Calculated properties

We ran r2SCAN+rVV10 on Tl(IO$_3$)$_3$ (thallium(III) iodate) [No. 148] (remark: without LO-TO splitting) and found that its highest Γ-point phonon frequency is 805 1/cm.